Calculated properties

[DFT-PBEsol] beta-manganese monoboride, (001) slab, film thickness 4.1 Å (remark: doubtful): work function = 4.98 eV